Simulation summary

Sc₄BiSe₃ in I4/mmm | r2SCAN meta-GGA | formation energy per atom -1.5 eV atom⁻¹